First-principles data

[PBEsol] In1 Sb2 Se1 (P-1, triclinic), (010) slab, 20.9 Å thick film (remark: doubtful: the cells may differ in a second way, such as a distortion that only some of them made, so their differences needn't come from the stated change): electron affinity = 4.19 eV
[LAK] MgZn2SeTe2 (P3m1), neutral H interstitial, 24-atom cell (remark: doubtful): net spin moment of the cell = 0.094 μB, largest spin moment on one atom = 0.016 μB
[TASK] Ca1 Mg3 O8 (R-3, rhombohedral): calculated band gap = 4.72 eV
[LDA] La1 Rh1 Sn3 (I4mm, tetragonal), neutral B_i, periodic cell with 25 atoms: density of states within about 0.4 eV of the Fermi level = 0.428 states/eV per atom
[r2SCAN] Ge2 Ir1 Ni1 (Pmc21, orthorhombic), neutral V_Ge (next to 2 Ge, 2 Ir and 4 Ni), periodic cell with 32 atoms: mean outward shift of the defect site's first shell of neighbours = 0.018 Å, largest shift of a host atom = 0.127 Å
[AM05] ScVO4 (scandium orthovanadate) (Cmcm, orthorhombic), Nb_V, 1/6 substitution (remark: doubtful: it includes the strain energy of another functional's geometry): substitution energy = -0.57 eV
[SOGGA] Hg2B23P10As10Sb5 (C2), far pair (remark: doubtful: it includes the strain energy of another functional's geometry): interaction energy of the pair (negative for attraction) = -0.582 eV
[PBEsol] B4 Cr1 W3 (Imm2, orthorhombic), (100) slab, 4.6 Å thick film: net moment = 0.05 μB/atom
[MACE-MPA-0 (machine-learned potential)] Cu1 Rh3 (C2/m, monoclinic), neutral V_Cu, supercell size: 32 atoms, chemical potential limit: Cu-rich: defect formation energy = 1.57 eV
[r2SCAN] Ge2 Ir1 Mn2 Sc3 Sn1 (Amm2, orthorhombic): energy of formation = -0.73 eV/atom
[rev-vdW-DF2] Ba1 Ga1 Pt1 (P4/nmm, tetragonal), (100) slab, 11.6 Å thick film: density of states within about 0.2 eV of the Fermi level = 0.750 states/eV per atom
[HSE06] Fe4 Nb5 Si4 (I4/m, tetragonal), neutral Fe_Nb (12-fold site), periodic cell with 26 atoms: density of states within about 0.4 eV of the Fermi level = 0.329 states/eV per atom, spin polarisation near the Fermi level = 1.97 %, net spin moment of the cell = 25.02 μB, largest spin moment on one atom = 3.083 μB
[HSE06] Cl6 Cr1 Cs2 Pb1 (I4/m, tetragonal), Bi_Pb, 1/4 substitution (remark: doubtful: it includes the strain energy of another functional's geometry): substitution energy = 1.94 eV
[PBEsol] CaO4 (P2/m), (110) surface, 9.1 Å film (remark: doubtful: the average over energy may be far from the value at the Fermi level itself, and can even change the other way): density of states within about 0.2 eV of the Fermi level = 1.239 states/eV per atom
[B3PW91] ordered GaTeBr0.5I0.5 (Cm, monoclinic), neutral I_Br, periodic cell with 36 atoms: calculated widest gap near the Fermi level = 2.140 eV, calculated gap between filled and empty levels = 2.140 eV
[HSE06] PbZrF6 (Cmme), (110) surface, 6.2 Å film: calculated smallest direct gap = 7.046 eV